With r2SCAN on r2SCAN+rVV10 geometries, we obtain for a free-standing (111) film of 2 cation layers cut from cubic (Fm-3m) HfO2 (bare) (remark: not checked against measurements) a surface formation energy (mean of both faces) of 1.06 J/m^2, an energy with respect to the bulk monoclinic (P21/c) phase of 958.9 meV per cation, a bulk energy difference ΔE, parent phase minus monoclinic (P21/c) phase of 233.2 meV per cation and an abs. face-to-face vacuum-level offset of 0.00 eV.
With r2SCAN on r2SCAN+rVV10 geometries, we obtain for an unsupported 5-cation-layer ZrO2 (101) slab cleaved from the tetragonal P42/nmc phase (NH3 adsorbed on both surfaces at 1 per 45 Å² each, indexed to lattice parameters 3.6, 3.6 and 5.2 Å) (remark: not checked against measurements) a surface formation energy (mean of both faces, relative to the crystal and free NH3 at 0 K) of 0.82 J/m^2, an E − E_ref (ref.: bulk monoclinic P21/c with isolated NH3 at 0 K) of 312.7 meV per cation, a bulk energy difference ΔE, parent phase minus monoclinic (P21/c) phase of 79.8 meV per cation and an average adsorption energy E_ads per NH3 molecule, referenced to the clean slab (negative if favourable) of -1.187 eV.